DFT results

- polar orthorhombic (Pca21) Hf0.5Zr0.5O2 with Sc on 9.38% of the cation sites and V on 9.38% of the cation sites, mechanically free, single Hf13Zr13Sc3V3O64 SQS, monodomain, long axis as 1, polarization as 3, sign of P taken from the fluorite reference: r2SCAN (remark: not checked against measurements; uncertain, as one strain is very soft) piezoelectric constant d31 -4.4 pm/V, piezoelectric constant d32 -0.9 pm/V, piezoelectric constant d15 -12.7 pm/V, piezoelectric constant d24 -0.4 pm/V